Crystal & Space group & Case & Functional & Remark & CBM depth below vacuum [eV] & measured \\
\hline
Ba2PCl(11-20) surface & R-3m, rhombohedral & film thickness 4.6 Å & GGA-PBEsol & - & 1.6 & - \\
stishovite (silica) & P42/mnm, tetragonal & (100) slab, film thickness 6.3 Å & RPBE+D3 & - & 4.0 & SiO2 (amorphous): electron affinity 0.9 eV (298 K) \\
PtSnS2Se2 & Pm, monoclinic & sheet, 2 ML & PBE+D3(BJ) & doubtful & 5.1 & - \\
Bi3Sb3Se3TeS5 & - & sheet & HSE & doubtful & 4.6 & - \\
lead sulfide & - & sheet & r²SCAN & - & 2.5 & - \\
CsI3 & Pnma & (001) surface, 5.2 Å film & HSE & - & 3.8 & - \\
cadmium antimonide(100) surface & Pbca, orthorhombic & film thickness 12.8 Å & LDA & - & 4.2 & - \\
AlGaBiInSb4(100) surface & I-4, tetragonal & film thickness 15.9 Å & r²SCAN & doubtful: the cell's symmetry or starting geometry may have kept it from a lower structure & 4.6 & - \\
Ge2SSe & P21/m, monoclinic & sheet, 1-layer & optB86b-vdW & - & 3.5 & - \\
CdHg2Te3 & Imm2 & (010) surface, 20.8 Å film & r²SCAN & - & 4.6 & - \\
β-NaFeO2-type magnesium silicon nitride(100) surface & - & film thickness 8.0 Å & GGA-PBE & - & 2.7 & - \\
PtSSe & P21/m, monoclinic & sheet, 1-layer & optB88-vdW & - & 4.6 & - \\
IrSbTe(100) surface & Pca21, orthorhombic & film thickness 9.6 Å & GGA-PBE & - & 4.6 & - \\
Ga2TeSe & P-3m1, trigonal & sheet, 2 ML & PBEsol+D3 & - & 4.3 & - \\
hexagonal diamond (carbon) & - & (10-10) slab, H-capped slab of thickness 4.4 Å & GGA-PBE & - & 1.1 & - \\
MoWS2O2 & - & sheet & revPBE & - & 4.3 & - \\